Calculated properties

IrOsYB2 [F222, no. 22], treated as non-magnetic | r²SCAN | shear modulus 57 GPa | Young's modulus E 157 GPa
ordered In1.5Al0.5Te3 [Cm, no. 8] | r²SCAN | shear modulus 8 GPa | Young's modulus E 20 GPa
BeRhOsSi [I4/mmm, no. 139] | r²SCAN | shear modulus 136 GPa | Young's modulus E 349 GPa
Ta4WGe3 [I4/mcm] | r²SCAN | shear modulus 109 GPa | Young's modulus E 281 GPa
ScF3 [Cmmm] | r²SCAN+rVV10 | shear modulus 15.3 GPa | Young's modulus E 38 GPa
ScTl5O4 [P2_1/m, no. 11] | r²SCAN+rVV10 | shear modulus 13 GPa | Young's modulus E 35 GPa
MnSmB2 [Pnma, no. 62] | r²SCAN | shear modulus 94.4 GPa | Young's modulus E 223 GPa
CrEuO3 [Pm-3m, no. 221] | PBE | shear modulus 94 GPa | Young's modulus E 241 GPa
MnBe5 [P-3m1] | r²SCAN | shear modulus 137 GPa | Young's modulus E 296 GPa
InPt2Sm [P6_3/mmc, no. 194] | PBE | shear modulus 38.8 GPa | Young's modulus E 105 GPa
Fe2CeB2C [I4/mmm, no. 139] | r²SCAN | shear modulus 77 GPa | Young's modulus E 195 GPa
DyMg3 [Fm-3m] | PBE | shear modulus 25 GPa | Young's modulus E 62 GPa
Tl3SbSe3 [P213] | r²SCAN+rVV10 | shear modulus 10 GPa | Young's modulus E 27 GPa
Be4MnV [F-43m, no. 216] | r²SCAN | shear modulus 165 GPa | Young's modulus E 340 GPa
titanium diarsenide [P4/nmm, no. 129] | r²SCAN | shear modulus 39 GPa | Young's modulus E 106 GPa
ScPb2CsO6 [C2/m, no. 12] | r²SCAN+rVV10 | shear modulus 21.4 GPa | Young's modulus E 55.9 GPa